DFT results

In5Ga3N8 (space group Pm), neutral Ga-on-In antisite (site 3 of 5), 32-atom cell, from the pure elements by GGA-PBEsol -> defect formation enthalpy ΔH$_f$ -0.82 eV